{"compound": "a-In–Ga–Zn–O with cation ratio In:Ga:Zn = 1:3:2", "system": "In atom (neighbours O at 2.12, 2.12, 2.14, 2.15, 2.17 and 2.36 Å; nearest metal Zn at 3.13 Å), quenched structure 2, no defects", "method": "r2SCAN ΔSCF", "remark": "not checked against measurements; a learned potential made the glass", "In 3d core-level binding energy shift relative to the In average in the defect-free film [eV]": -0.42}
{"compound": "a-In–Ga–Zn–O with cation ratio In:Ga:Zn = 4:2:3", "system": "In atom (with a share of the trapped electrons; neighbours O at 2.12, 2.23 and 2.30 Å; nearest metal In at 2.99 Å; 3.58 Å from the defect) at an O vacancy holding one H (charge -1; as H on metal; the missing O was bonded to 1 In, 1 Ga and 2 Zn; nearest metals Ga at 1.7 Å, Zn at 2.1 Å, In at 2.5 Å, Zn at 2.9 Å and Zn at 3.5 Å)", "method": "HSE06 ΔSCF on r2SCAN geometries", "remark": "not checked against measurements; a learned potential made the glass; it may ionize in a larger cell; metals trap two of the electrons, and in HSE06 such forms are almost never as stable as charge +1; without the cell's charged background, about 0.2 eV higher per unit of positive charge", "In 3d core-level binding energy shift relative to the In average in the defect-free film [eV]": -0.30}